First-principles data

ZrTaN2 in P-3m1 by PBEsol -> density of states within about 0.2 eV of the Fermi level 0.406 states/eV per atom, mean Fermi velocity 4.956 10⁵ m/s
Al2PAs in R3m, +1.2% biaxial strain in the (0001) plane by PBE -> computed band gap 1.45 eV
GeGa4Te7 in P-3m1 by LDA (remark: doubtful: it includes the strain energy of another functional's geometry) -> energy of formation -0.15 eV per atom
Ge5Sn in P2/m, +2.4% isotropic strain within the (001) plane by SevenNet-l3i5 (machine-learned potential) -> volume 26.2 Å³ per atom